Computed values

4H-silicon carbide, P dopant on a C site complexed with a Mg dopant on a Si site (PC–MgSi), 4H polytype, charge 0, spin 1/2, on the quasi-cubic site of C and the quasi-cubic site of Si, about Cs symmetry, nucleus: Si with 4 C at 1.85 to 1.89 Å, 1.85 Å from the atom with the most spin, mean of 2 alike | PBEsol on HSE06 geometries (remark: the isotropic part lacks core polarization) | isotropic ²⁹Si hyperfine coupling a: 16.9 MHz | axial ²⁹Si hyperfine coupling b (A∥ = a + 2b): 0.22 MHz